Computed values

1. RuCl4 adsorbed on the Al-terminated RuAl(100) surface pre-covered by 16.7 H nm⁻², in-plane cell area 1.07 nm²: rev-vdW-DF2 (remark: the layer rearranges into a higher form than its reference, and a lower one may exist; it may split as it lands) smallest bond length between Ru of the adsorbate and Al of the surface 2.33 Å, smallest bond length between Cl of the adsorbate and Al of the surface 2.29 Å, internal Ru-Cl bond length of the adsorbate 2.42 Å